First-principles data

When an Ir-for-Co substitution (next to 6 Sc and 3 Zn) in ScCoZn (space group P31m) (on 1 of 9 sublattice sites) is calculated with PET-OMat-S (machine-learned potential), the ΔE_sub is -1.1 eV.

We ran BEEF-vdW on a Sn-for-Ga substitution (13-fold site) in YRuCo2Ga4 (space group R-3m) (on 1 of 16 sublattice sites) and found that its electronic density of states near the Fermi level (within about 0.4 eV) is 0.568 states/eV per atom.

We ran PBEsol on a film, in (110) orientation, of MgCu2In (thickness of about 11 Å, with substitution of the outermost Cu by Ag) and found that its electronic density of states near the Fermi level (within about 0.2 eV) is 0.292 states/eV per atom.

We ran HSE06 on a Bi-for-Ge substitution in Sr3GeO5 (space group P-43m) (on 1 of 4 sublattice sites) (remark: doubtful) and found that its calculated maximum gap around the Fermi energy is 1.493 eV.

We ran r2SCAN+SOC on a neutral Ru-on-W antisite defect (next to 4 Pt, 4 Ru and 4 W) in W3Ru3Pt2 (space group Pmmm) (supercell of 32 atoms) and found that its electronic density of states near the Fermi level (within about 0.4 eV) is 0.592 states/eV per atom.

When a neutral O interstitial in ordered Si0.5Sn0.5 (space group Pmm2) (supercell of 24 atoms) is calculated with r2SCAN+rVV10, the calculated energy gap between occupied and unoccupied states is 0.069 eV.

We ran WC on a film, in (100) orientation, of MgHfZn (thickness of about 8 Å, with substitution of the outermost Mg by In) and found that its electronic density of states near the Fermi level (within about 0.2 eV) is 0.776 states/eV per atom.

When neutral interstitial Hf in vacancy-ordered double perovskite rubidium hafnium chloride (supercell of 36 atoms) is calculated with WC (remark: doubtful: the moment doesn't fit the electron count, so bands are partly filled on this k-mesh), the net spin magnetization integrated over the cell is 0.503 μ_B and the highest spin magnetic moment among all atomic sites is 0.257 μ_B.

We ran MS1 on a Pd-for-Ir substitution (4-fold site) in Mg2MnIr5B2 (space group P4/mbm) (on 1 of 20 sublattice sites) (remark: not the ground state) and found that its electronic density of states near the Fermi level (within about 0.4 eV) is 0.362 states/eV per atom, its spin polarization around the Fermi energy is 30.63 %, its net spin magnetization integrated over the cell is 12.59 μ_B and its highest spin magnetic moment among all atomic sites is 3.215 μ_B.

We ran r2SCAN-L on a neutral H interstitial in Mg8AuAl2 (space group Immm) (44-atom cell) and found that its electronic density of states near the Fermi level (within about 0.4 eV) is 0.338 states/eV per atom.

We ran HISS on the (100) surface plane of Pd2Au8Ag (space group C2/m) (d_slab = 14.0 Å) and found that its workfunction is 4.9 eV.

We ran PBEsol+DMFT on iron trigallide (space group P4_2/mnm) and found that its largest long-lived d-shell local moment in the paramagnetic state is 0.038 μ_B and its max. instantaneous d moment is 1.667 μ_B.

When a Ni-for-Pd substitution in Mg5PdZn2 (space group Fmmm) (on 1 of 4 sublattice sites) is calculated with optB88-vdW (remark: doubtful: it includes the strain energy of another functional's geometry), the ΔE_sub is 1.5 eV.

When Zn substituting for Au in Ba2CaAu (space group P4/mmm) (1 in 8) is calculated with PBEsol, the ΔE_sub is 1.1 eV.

When NaAgAl2Se4 (space group I-4) is calculated with PBEsol, the shear sound speed (polycrystalline) is 1.725 km/s and the elastic Debye temperature θ_D is 198.0 K.

We ran MS0 on B substituting for Si (next to 6 Si) in GeSi7 (space group R-3m) (1 in 28) and found that its electronic density of states near the Fermi level (within about 0.4 eV) is 0.454 states/eV per atom.